Relaxed structures from a DFT study of these cases:
- MoOCl4 adsorbed on bare Rh(111)
- the reaction MoOCl4 → MoOCl3* + Cl* on bare Rh(111)
- the reaction MoOCl4 → MoCl4* + O* on bare Rh(111)

They can include metastable forms and reference structures, such as a clean host or a free molecule. Learned potentials proposed many of the starting structures, and made any amorphous part.

A slab (Cl4MoORh64, net moment 3 μB), relaxed in r2SCAN+rVV10 with the first 32 atoms held:
70
Lattice="10.7142 0 0 -5.3571 9.2788 0 0 0 25" pbc="T T F"
Rh 0 1.546 6
Rh 2.679 1.546 6
Rh 5.357 1.546 6
Rh 8.036 1.546 6
Rh -1.339 3.866 6
Rh 1.339 3.866 6
Rh 4.018 3.866 6
Rh 6.696 3.866 6
Rh -2.679 6.186 6
Rh 0 6.186 6
Rh 2.679 6.186 6
Rh 5.357 6.186 6
Rh -4.018 8.506 6
Rh -1.339 8.506 6
Rh 1.339 8.506 6
Rh 4.018 8.506 6
Rh 1.339 0.773 8.187
Rh 4.018 0.773 8.187
Rh 6.696 0.773 8.187
Rh 9.375 0.773 8.187
Rh 0 3.093 8.187
Rh 2.679 3.093 8.187
Rh 5.357 3.093 8.187
Rh 8.036 3.093 8.187
Rh -1.339 5.413 8.187
Rh 1.339 5.413 8.187
Rh 4.018 5.413 8.187
Rh 6.696 5.413 8.187
Rh -2.679 7.732 8.187
Rh 0 7.732 8.187
Rh 2.679 7.732 8.187
Rh 5.357 7.732 8.187
Rh 1.334 2.325 10.329
Rh 4.018 2.32 10.327
Rh 6.701 2.325 10.33
Rh 9.375 2.312 10.316
Rh -2.671 4.646 10.349
Rh -0.007 4.646 10.349
Rh -4.013 6.96 10.341
Rh 1.335 6.96 10.341
Rh 4.018 6.962 10.338
Rh -2.677 9.274 10.33
Rh -0.002 9.274 10.33
Rh 0.002 0.024 10.367
Rh 8.034 0.024 10.367
Rh 2.66 4.634 10.356
Rh 5.376 4.634 10.356
Rh -1.339 6.943 10.382
Rh 0.02 1.532 12.545
Rh 2.706 1.529 12.478
Rh 5.33 1.529 12.478
Rh 8.015 1.532 12.545
Rh -1.339 3.858 12.477
Rh 1.388 3.854 12.52
Rh 4.018 3.875 12.481
Rh 6.648 3.854 12.52
Rh 2.698 6.196 12.485
Rh 5.338 6.196 12.485
Rh -4.024 8.508 12.484
Rh -1.339 8.522 12.487
Rh 1.346 8.508 12.484
Rh 4.018 8.507 12.498
Rh -2.702 6.21 12.591
Rh 0.024 6.21 12.591
Cl 0.591 2.822 14.582
Cl 7.444 2.824 14.581
Mo -1.338 4.573 14.927
Cl -3.01 6.274 14.973
Cl 0.336 6.272 14.973
O -1.34 3.977 16.5

A slab (Cl4MoORh64, net moment 2.2 μB), relaxed in r2SCAN+rVV10 with the first 32 atoms held:
70
Lattice="10.7142 0 0 -5.3571 9.2788 0 0 0 25" pbc="T T F"
Rh 0 1.546 6
Rh 2.679 1.546 6
Rh 5.357 1.546 6
Rh 8.036 1.546 6
Rh -1.339 3.866 6
Rh 1.339 3.866 6
Rh 4.018 3.866 6
Rh 6.696 3.866 6
Rh -2.679 6.186 6
Rh 0 6.186 6
Rh 2.679 6.186 6
Rh 5.357 6.186 6
Rh -4.018 8.506 6
Rh -1.339 8.506 6
Rh 1.339 8.506 6
Rh 4.018 8.506 6
Rh 1.339 0.773 8.187
Rh 4.018 0.773 8.187
Rh 6.696 0.773 8.187
Rh 9.375 0.773 8.187
Rh 0 3.093 8.187
Rh 2.679 3.093 8.187
Rh 5.357 3.093 8.187
Rh 8.036 3.093 8.187
Rh -1.339 5.413 8.187
Rh 1.339 5.413 8.187
Rh 4.018 5.413 8.187
Rh 6.696 5.413 8.187
Rh -2.679 7.732 8.187
Rh 0 7.732 8.187
Rh 2.679 7.732 8.187
Rh 5.357 7.732 8.187
Rh 0.005 0.006 10.332
Rh 2.685 0.001 10.343
Rh 8.021 0.003 10.344
Rh -1.336 2.334 10.343
Rh 4.019 2.316 10.328
Rh 6.691 2.322 10.342
Rh -2.679 4.643 10.318
Rh -0.01 4.634 10.346
Rh 2.672 4.645 10.331
Rh 5.361 4.633 10.34
Rh -4.008 6.961 10.342
Rh 1.333 6.959 10.329
Rh 1.344 2.345 10.369
Rh 4.002 6.949 10.354
Rh -1.349 6.964 10.36
Rh -0.007 9.261 10.377
Rh 0.008 1.549 12.494
Rh 2.678 1.549 12.486
Rh 8.055 1.536 12.473
Rh 5.354 1.567 12.485
Rh 4.031 3.845 12.479
Rh -1.346 3.852 12.531
Rh 6.672 3.853 12.525
Rh -2.719 6.178 12.537
Rh -0.028 6.172 12.508
Rh 2.735 6.179 12.517
Rh 5.348 6.209 12.472
Rh -4.032 8.52 12.485
Rh 4.048 8.523 12.48
Rh 1.404 8.555 12.549
Rh 1.348 3.877 12.555
Rh -1.354 8.521 12.665
Cl 7.939 4.553 14.411
Cl 1.903 5.255 14.601
O 1.364 8.282 14.644
Mo 0.028 7.18 14.66
Cl -1.732 8.732 15.006
Cl -0.593 6.043 16.552

A slab (Cl4MoORh64, net moment 2.2 μB), relaxed in r2SCAN+rVV10 with the first 32 atoms held:
70
Lattice="10.7142 0 0 -5.3571 9.2788 0 0 0 25" pbc="T T F"
Rh 0 1.546 6
Rh 2.679 1.546 6
Rh 5.357 1.546 6
Rh 8.036 1.546 6
Rh -1.339 3.866 6
Rh 1.339 3.866 6
Rh 4.018 3.866 6
Rh 6.696 3.866 6
Rh -2.679 6.186 6
Rh 0 6.186 6
Rh 2.679 6.186 6
Rh 5.357 6.186 6
Rh -4.018 8.506 6
Rh -1.339 8.506 6
Rh 1.339 8.506 6
Rh 4.018 8.506 6
Rh 1.339 0.773 8.187
Rh 4.018 0.773 8.187
Rh 6.696 0.773 8.187
Rh 9.375 0.773 8.187
Rh 0 3.093 8.187
Rh 2.679 3.093 8.187
Rh 5.357 3.093 8.187
Rh 8.036 3.093 8.187
Rh -1.339 5.413 8.187
Rh 1.339 5.413 8.187
Rh 4.018 5.413 8.187
Rh 6.696 5.413 8.187
Rh -2.679 7.732 8.187
Rh 0 7.732 8.187
Rh 2.679 7.732 8.187
Rh 5.357 7.732 8.187
Rh 1.332 2.321 10.332
Rh 6.695 2.312 10.331
Rh -2.676 4.642 10.328
Rh -0.004 4.645 10.343
Rh 2.673 4.647 10.341
Rh 5.36 4.646 10.34
Rh 4.015 6.957 10.319
Rh 6.698 6.953 10.343
Rh -2.674 9.265 10.344
Rh 0.003 9.273 10.329
Rh 2.689 9.273 10.345
Rh 5.343 9.274 10.343
Rh 4.035 2.31 10.354
Rh 9.35 2.311 10.369
Rh 1.341 6.949 10.36
Rh -1.32 6.961 10.377
Rh -0.006 1.552 12.494
Rh 2.648 1.564 12.48
Rh 5.334 1.599 12.517
Rh 1.334 3.846 12.485
Rh 4.002 3.847 12.472
Rh -1.341 3.865 12.487
Rh 6.709 3.888 12.479
Rh -2.694 6.173 12.485
Rh 2.705 6.154 12.536
Rh 5.381 6.172 12.526
Rh -4.018 8.527 12.474
Rh -1.415 8.536 12.549
Rh 1.366 8.489 12.509
Rh 4.032 8.507 12.532
Rh 8.023 1.549 12.554
Rh -0.006 6.166 12.664
Cl 4.137 6.919 14.411
Cl 6.551 1.337 14.602
O -1.158 8.635 14.644
Mo 0.465 8.034 14.66
Cl 0.009 5.731 15.006
Cl 1.757 8.066 16.554

A slab (Cl4MoORh64, net moment 2.9 μB), relaxed in r2SCAN+rVV10 with the first 32 atoms held:
70
Lattice="10.7142 0 0 -5.3571 9.2788 0 0 0 25" pbc="T T F"
Rh 0 1.546 6
Rh 2.679 1.546 6
Rh 5.357 1.546 6
Rh 8.036 1.546 6
Rh -1.339 3.866 6
Rh 1.339 3.866 6
Rh 4.018 3.866 6
Rh 6.696 3.866 6
Rh -2.679 6.186 6
Rh 0 6.186 6
Rh 2.679 6.186 6
Rh 5.357 6.186 6
Rh -4.018 8.506 6
Rh -1.339 8.506 6
Rh 1.339 8.506 6
Rh 4.018 8.506 6
Rh 1.339 0.773 8.187
Rh 4.018 0.773 8.187
Rh 6.696 0.773 8.187
Rh 9.375 0.773 8.187
Rh 0 3.093 8.187
Rh 2.679 3.093 8.187
Rh 5.357 3.093 8.187
Rh 8.036 3.093 8.187
Rh -1.339 5.413 8.187
Rh 1.339 5.413 8.187
Rh 4.018 5.413 8.187
Rh 6.696 5.413 8.187
Rh -2.679 7.732 8.187
Rh 0 7.732 8.187
Rh 2.679 7.732 8.187
Rh 5.357 7.732 8.187
Rh -0.002 0.007 10.329
Rh 8.036 0.003 10.327
Rh -1.333 2.328 10.334
Rh 4.017 2.323 10.323
Rh -2.666 4.639 10.336
Rh 2.674 4.641 10.339
Rh 5.36 4.637 10.328
Rh -4.012 6.954 10.329
Rh 1.337 6.954 10.34
Rh -2.681 9.278 10.332
Rh 0.003 9.276 10.322
Rh 1.316 2.32 10.374
Rh 6.72 2.333 10.391
Rh 0.019 4.65 10.375
Rh -1.351 6.94 10.372
Rh 4.032 6.966 10.382
Rh 0.027 1.54 12.529
Rh 2.706 1.526 12.484
Rh 5.353 1.544 12.488
Rh 8.006 1.557 12.529
Rh 4.019 3.847 12.475
Rh 6.693 3.836 12.529
Rh -1.336 3.869 12.519
Rh -2.671 6.213 12.524
Rh 2.689 6.192 12.476
Rh 5.324 6.198 12.516
Rh -3.991 8.521 12.48
Rh -1.343 8.54 12.484
Rh 1.324 8.516 12.474
Rh 4.012 8.469 12.515
Rh 1.399 3.833 12.623
Rh 0.003 6.259 12.616
Cl 9.35 0.693 14.377
Cl 6.624 5.427 14.38
Mo -0.336 4.424 14.621
Cl 1.816 3.61 15.058
Cl -0.052 6.702 15.068
O -1.451 3.725 15.66

A slab (Cl4MoORh64, net moment 3 μB), relaxed in r2SCAN+rVV10 with the first 32 atoms held:
70
Lattice="10.7142 0 0 -5.3571 9.2788 0 0 0 25" pbc="T T F"
Rh 0 1.546 6
Rh 2.679 1.546 6
Rh 5.357 1.546 6
Rh 8.036 1.546 6
Rh -1.339 3.866 6
Rh 1.339 3.866 6
Rh 4.018 3.866 6
Rh 6.696 3.866 6
Rh -2.679 6.186 6
Rh 0 6.186 6
Rh 2.679 6.186 6
Rh 5.357 6.186 6
Rh -4.018 8.506 6
Rh -1.339 8.506 6
Rh 1.339 8.506 6
Rh 4.018 8.506 6
Rh 1.339 0.773 8.187
Rh 4.018 0.773 8.187
Rh 6.696 0.773 8.187
Rh 9.375 0.773 8.187
Rh 0 3.093 8.187
Rh 2.679 3.093 8.187
Rh 5.357 3.093 8.187
Rh 8.036 3.093 8.187
Rh -1.339 5.413 8.187
Rh 1.339 5.413 8.187
Rh 4.018 5.413 8.187
Rh 6.696 5.413 8.187
Rh -2.679 7.732 8.187
Rh 0 7.732 8.187
Rh 2.679 7.732 8.187
Rh 5.357 7.732 8.187
Rh 2.673 0.003 10.317
Rh -1.336 2.318 10.337
Rh 4.02 2.313 10.33
Rh 0.003 4.643 10.34
Rh 2.675 4.644 10.33
Rh 5.357 4.639 10.328
Rh -4.011 6.961 10.33
Rh 4.013 6.96 10.331
Rh 0.002 9.269 10.349
Rh 2.677 9.274 10.34
Rh 1.361 2.309 10.367
Rh 6.683 2.306 10.356
Rh -2.673 4.658 10.356
Rh -1.33 6.962 10.35
Rh 1.326 6.967 10.382
Rh -5.337 9.265 10.367
Rh 0.001 1.546 12.498
Rh 2.676 1.572 12.545
Rh 5.371 1.595 12.52
Rh 8.054 1.559 12.485
Rh -1.341 3.844 12.485
Rh 1.337 3.86 12.484
Rh 4.016 3.898 12.478
Rh 6.704 3.861 12.481
Rh -2.713 6.149 12.521
Rh 2.693 6.178 12.487
Rh 5.328 6.171 12.479
Rh -4.042 8.495 12.545
Rh -1.348 8.51 12.48
Rh 4.022 8.511 12.484
Rh 0.008 6.153 12.592
Rh 1.372 8.514 12.592
Cl 4.087 1.428 14.582
Cl -3.213 7.344 14.581
Mo -0.724 8.154 14.922
Cl -0.091 5.854 14.975
Cl 1.583 8.753 14.976
O -1.259 8.456 16.488

A slab (Cl4MoORh64, net moment 2.3 μB), relaxed in r2SCAN+rVV10 with the first 32 atoms held:
70
Lattice="10.7142 0 0 -5.3571 9.2788 0 0 0 25" pbc="T T F"
Rh 0 1.546 6
Rh 2.679 1.546 6
Rh 5.357 1.546 6
Rh 8.036 1.546 6
Rh -1.339 3.866 6
Rh 1.339 3.866 6
Rh 4.018 3.866 6
Rh 6.696 3.866 6
Rh -2.679 6.186 6
Rh 0 6.186 6
Rh 2.679 6.186 6
Rh 5.357 6.186 6
Rh -4.018 8.506 6
Rh -1.339 8.506 6
Rh 1.339 8.506 6
Rh 4.018 8.506 6
Rh 1.339 0.773 8.187
Rh 4.018 0.773 8.187
Rh 6.696 0.773 8.187
Rh 9.375 0.773 8.187
Rh 0 3.093 8.187
Rh 2.679 3.093 8.187
Rh 5.357 3.093 8.187
Rh 8.036 3.093 8.187
Rh -1.339 5.413 8.187
Rh 1.339 5.413 8.187
Rh 4.018 5.413 8.187
Rh 6.696 5.413 8.187
Rh -2.679 7.732 8.187
Rh 0 7.732 8.187
Rh 2.679 7.732 8.187
Rh 5.357 7.732 8.187
Rh 8.03 0.003 10.332
Rh 4.028 2.313 10.347
Rh 9.371 2.313 10.327
Rh 0.001 4.648 10.331
Rh 2.684 4.647 10.341
Rh 5.354 4.636 10.327
Rh 8.034 4.634 10.333
Rh 1.334 6.967 10.323
Rh 6.692 6.957 10.33
Rh 5.354 9.274 10.325
Rh 5.353 0.012 10.363
Rh 1.332 2.318 10.355
Rh 6.704 2.302 10.381
Rh -1.326 6.955 10.361
Rh 3.994 6.97 10.398
Rh -2.663 9.269 10.354
Rh 0.047 1.574 12.508
Rh 2.668 1.556 12.482
Rh 8.042 1.585 12.524
Rh 1.349 3.845 12.475
Rh -1.348 3.888 12.481
Rh 4.016 3.876 12.482
Rh 6.694 3.893 12.489
Rh -2.707 6.167 12.483
Rh -0.015 6.166 12.509
Rh 5.353 6.174 12.496
Rh -4.015 8.487 12.48
Rh 1.378 8.508 12.524
Rh 4.047 8.484 12.53
Rh 2.667 6.208 12.569
Rh -1.418 8.484 12.554
Rh 5.348 1.575 12.655
Cl 9.495 0.825 14.368
Cl 1.185 6.238 14.601
O -1.157 8.306 14.649
Mo 0.46 8.932 14.65
Cl 5.363 1.942 15.014
Cl 1.784 8.846 16.514

A slab (Cl4MoORh64, net moment 2.5 μB), relaxed in r2SCAN+rVV10 with the first 32 atoms held:
70
Lattice="10.7142 0 0 -5.3571 9.2788 0 0 0 25" pbc="T T F"
Rh 0 1.546 6
Rh 2.679 1.546 6
Rh 5.357 1.546 6
Rh 8.036 1.546 6
Rh -1.339 3.866 6
Rh 1.339 3.866 6
Rh 4.018 3.866 6
Rh 6.696 3.866 6
Rh -2.679 6.186 6
Rh 0 6.186 6
Rh 2.679 6.186 6
Rh 5.357 6.186 6
Rh -4.018 8.506 6
Rh -1.339 8.506 6
Rh 1.339 8.506 6
Rh 4.018 8.506 6
Rh 1.339 0.773 8.187
Rh 4.018 0.773 8.187
Rh 6.696 0.773 8.187
Rh 9.375 0.773 8.187
Rh 0 3.093 8.187
Rh 2.679 3.093 8.187
Rh 5.357 3.093 8.187
Rh 8.036 3.093 8.187
Rh -1.339 5.413 8.187
Rh 1.339 5.413 8.187
Rh 4.018 5.413 8.187
Rh 6.696 5.413 8.187
Rh -2.679 7.732 8.187
Rh 0 7.732 8.187
Rh 2.679 7.732 8.187
Rh 5.357 7.732 8.187
Rh -1.341 2.323 10.329
Rh 1.338 2.323 10.328
Rh 4.017 2.321 10.332
Rh 6.698 2.32 10.323
Rh 2.674 4.648 10.34
Rh -4.015 6.958 10.332
Rh -1.33 6.958 10.331
Rh 4.01 6.959 10.336
Rh -2.674 9.271 10.326
Rh 8.018 0.006 10.389
Rh -0.007 4.635 10.358
Rh 5.372 4.634 10.356
Rh -2.672 4.659 10.36
Rh 1.351 6.949 10.366
Rh -5.347 9.268 10.355
Rh -0.012 9.262 10.368
Rh 0.023 1.542 12.484
Rh 8.048 1.526 12.516
Rh 2.676 1.575 12.484
Rh 5.329 1.559 12.48
Rh 1.343 3.832 12.492
Rh 4.023 3.841 12.485
Rh -1.304 3.871 12.526
Rh 6.667 3.88 12.519
Rh -2.675 6.182 12.519
Rh 5.351 6.181 12.477
Rh -4.056 8.531 12.519
Rh -1.335 8.54 12.507
Rh 4.032 8.516 12.482
Rh -0.012 6.158 12.584
Rh 2.722 6.151 12.63
Rh 1.35 8.573 12.568
Cl 8.03 3.075 14.374
Cl -2.734 7.762 14.383
Mo 1.029 6.627 14.59
O 0.996 8.358 14.695
Cl 3.233 5.892 15.009
Cl -0.084 5.472 16.195

A slab (Cl4MoORh64, net moment 3.3 μB), relaxed in r2SCAN+rVV10 with the first 32 atoms held:
70
Lattice="10.7142 0 0 -5.3571 9.2788 0 0 0 25" pbc="T T F"
Rh 0 1.546 6
Rh 2.679 1.546 6
Rh 5.357 1.546 6
Rh 8.036 1.546 6
Rh -1.339 3.866 6
Rh 1.339 3.866 6
Rh 4.018 3.866 6
Rh 6.696 3.866 6
Rh -2.679 6.186 6
Rh 0 6.186 6
Rh 2.679 6.186 6
Rh 5.357 6.186 6
Rh -4.018 8.506 6
Rh -1.339 8.506 6
Rh 1.339 8.506 6
Rh 4.018 8.506 6
Rh 1.339 0.773 8.187
Rh 4.018 0.773 8.187
Rh 6.696 0.773 8.187
Rh 9.375 0.773 8.187
Rh 0 3.093 8.187
Rh 2.679 3.093 8.187
Rh 5.357 3.093 8.187
Rh 8.036 3.093 8.187
Rh -1.339 5.413 8.187
Rh 1.339 5.413 8.187
Rh 4.018 5.413 8.187
Rh 6.696 5.413 8.187
Rh -2.679 7.732 8.187
Rh 0 7.732 8.187
Rh 2.679 7.732 8.187
Rh 5.357 7.732 8.187
Rh 5.357 -0.001 10.32
Rh 1.339 2.321 10.339
Rh 6.704 2.314 10.336
Rh -2.677 4.637 10.324
Rh 0.001 4.636 10.329
Rh 2.676 4.645 10.342
Rh 5.356 4.646 10.331
Rh -1.333 6.954 10.327
Rh -2.673 9.273 10.336
Rh 2.692 9.275 10.338
Rh 5.353 9.276 10.34
Rh 4.042 2.313 10.365
Rh 9.361 2.32 10.38
Rh 1.335 6.942 10.356
Rh -4.011 6.952 10.352
Rh 3.999 6.969 10.388
Rh 2.682 1.537 12.496
Rh 5.371 1.535 12.548
Rh 0.021 1.565 12.487
Rh 8.054 1.598 12.532
Rh 1.384 3.823 12.49
Rh 4.02 3.871 12.485
Rh 6.651 3.866 12.477
Rh 5.397 6.17 12.491
Rh -3.989 8.499 12.487
Rh 1.295 8.478 12.461
Rh -1.356 8.551 12.488
Rh -1.334 3.852 12.574
Rh -2.695 6.195 12.576
Rh -0.009 6.176 12.587
Rh 4.072 8.513 12.61
Rh 2.672 6.164 12.654
O -1.362 5.393 13.798
Mo 2.031 8.022 14.616
Cl 6.883 1.244 14.66
Cl 2.684 5.719 14.984
Cl 4.297 8.653 14.999
Cl 0.252 7.752 16.016
